ordered Mg0.75Cd0.25O (P-43m, No. 215) | PBE+D3(BJ) | hole effective mass m_h* harmonically averaged over directions: 1.488 m0 | Voigt–Reuss–Hill shear modulus: 36.63 GPa | Hill-averaged Young's modulus: 99.40 GPa | Γ-point frequency of the computational cell's topmost phonon branch: 525.0 cm-1 | ΔH_mix relative to CdO (F-43m) and MgO (F-43m): 7.805 meV/atom | Hill-averaged Poisson ratio: 0.357